Simulation summary

MS0 gives TiV2Cr (P4/mmm, no. 123) a computed electronic band gap of 0.00 eV.

HSE06 predicts that Cr3PdN (Pm-3m) has a computed electronic band gap of 0.00 eV.